DFT results

We ran PBEsol on Sn$_{3}$PbTeSe$_{3}$ (space group Amm2, no. 38) and found that its volume is 28.2 Å³ per atom.
When a Sb$_{\mathrm{S}}$ center (site 3 of 3) in ordered W$_{0.5}$Mo$_{0.5}$S$_{1.5}$Se$_{0.5}$ (space group Pmc2$_{1}$, no. 26) (site fraction 1/12) is calculated with HISS, the calculated widest gap near the Fermi level is 0.882 eV, the calculated gap between filled and empty levels is 0.188 eV, the net spin moment of the cell is 1 μB and the largest spin moment on one atom is 0.235 μB.
We ran DD-RSH-CAM on a Ti$_{\mathrm{Hf}}$ center in HfGaF$_{5}$ (hafnium gallium fluoride) (space group C2/c, no. 15) (site fraction 1/4) and found that its calculated widest gap near the Fermi level is 5.299 eV and its calculated gap between filled and empty levels is 5.299 eV.
We ran PBEsol on Ti substituting for V in VIr2Co (space group P4/mmm) (1 in 8) and found that its density of states within about 0.4 eV of the Fermi level is 0.695 states/eV per atom.